First-principles data

With r2SCAN+D3(BJ)-ATM, we obtain for Se_Te (site 3 of 7) in Cd1 Hg4 Te7 Zn2 in Imm2 (1/14 substitution) a substitution energy E_sub of -0.3 eV.

With DFT (PBEsol), we obtain for Pb_Pt (next to 11 Fe and 1 Mn) in Fe8 Mn1 Pt3 in P2/m (1/6 substitution) (remark: not the ground state; doubtful) a substitution energy E_sub of 1.7 eV.

Calculations on Na substituting for Mo in MgMoN2 in P63/mmc (1 in 8) with DFT (PBEsol) yield a substitution energy E_sub of 6.6 eV.

With DFT-LDA, we obtain for Cd substituting for Sn in Ag6SnSb in P4/mmm (1 in 4) (remark: doubtful: it includes the strain energy of another functional's geometry) a substitution energy E_sub of -0.2 eV.

Calculations on V substituting for Ti (14-fold site) in Ti3NbMn4 in Pmmm (1 in 12) with r2SCAN+SOC yield a substitution energy E_sub of -0.1 eV.

Calculations on Ba_La in Cl6 La1 Rb3 in R-3 (1/4 substitution) with DFT (PBEsol) yield a substitution energy E_sub of 3.6 eV.

With PET-OMat-S (machine-learned potential), we obtain for Br_Cl in Cd1 Cl6 Cs2 Sn1 in Fm-3m (1/18 substitution) a substitution energy E_sub of 0.5 eV.

With DFT (PBEsol), we obtain for Se_S (site 3 of 3) in Cd1 S1 in R3m (1/12 substitution) a substitution energy E_sub of 0.2 eV.